First-principles data

Formula	System	Method	Remark	Result
clean (111) surface of copper	reaction HfCp(NMe2)3 → Hf(C5H5)(NMe2)2* + NMe2* (HfCp(NMe2)3 = (cyclopentadienyl)tris(dimethylamido)hafnium) at a full inhibitor layer of hexafluoroacetylacetone (enol) (bound by Hhfac → C5HO2F6* + ½ H2; 2.7 per nm²), 1.48 nm² supercell, gas pressure 10 Pa	transition-state theory on optB88-vdW//r2SCAN+rVV10	not checked against measurements; from a constrained structure, not a true saddle; the inhibitors move aside, over an unknown barrier; with estimated vibrations	log10 of the rate constant from the adsorbed state in s⁻¹ at 250 °C -16.1
clean (0001) surface of ruthenium	reaction [C4H9S]* + Hf(OtBu)4 → OtBu* + [C4H9S]Hf(OtBu)3 (Hf(OtBu)4 = tetrakis(tert-butoxo)hafnium) at a full inhibitor layer of butanethiol (bound by BuSH → C4H9S* + ½ H2; 5.7 per nm²), less one molecule per cell,, 1.57 nm² supercell, gas pressure 10 Pa	transition-state theory on rev-vdW-DF2//r2SCAN+rVV10	not checked against measurements; a surface atom is drawn up, over an unknown barrier; an inhibitor lifts off the surface, over an unknown barrier; from a constrained structure, not a true saddle; with estimated vibrations	log10 of the rate constant from the adsorbed state in s⁻¹ at 250 °C -52.9
disordered RuO<sub>2</sub> layer on Ru(0001), with 3.8 OH per nm² (a model of ruthenium's native oxide)	reaction O-[C4H12NSi]* + MoCl5 → O-MoCl4* + [C4H12NSi]Cl at a full inhibitor layer of bis(dimethylamino)dimethylsilane (bound by SiMe2(NMe2)2 + H* → SiC4H12N* + C2H7N; 1.9 per nm²), 1.57 nm² supercell, gas pressure 10 Pa	transition-state theory on optB88-vdW//r2SCAN+rVV10	not checked against measurements; a structure isn't fully relaxed; an upper limit; from a constrained structure, not a true saddle; its electronic state is in doubt; one patch of a glass that a learned potential made; the adsorbed precursor is ionized, so this holds only at about one per cell; the true top may be higher; with estimated vibrations	log10 of the rate constant from the adsorbed state in s⁻¹ at 400 °C -8.9
amorphous HfO2 with 6.7 OH per nm²	reaction ethanedithiol → C2H5S2* + H* (by S-H scission; ethanedithiol = 1,2-ethanedithiol), 1.19 nm² cell, gas at 10 Pa	transition-state theory on ωB97M-V//r2SCAN+rVV10	r2SCAN+rVV10 missed its lab check on sticking probabilities; one patch of a glass that a learned potential made; with estimated vibrations	log10 of the rate constant from the adsorbed state in s⁻¹ at 250 °C 8.5